Within rev-vdW-DF2, the band of the bend of OH bonded to Hf and Si (one mode per cell) at the reacting site before the step O-HfBr3* + NH3 → O-HfBr2(NH2)* + HBr (earlier: HfBr4 binds at O-H and loses Br as HBr) on SiO₂(101) (α-cristobalite, 4.9 single silanols/nm²) (1.6 nm² supercell) (remark: such values missed their lab check in r2SCAN+rVV10) is found to have a harmonic vibrational wavenumber ν̃ of 1123 cm⁻¹.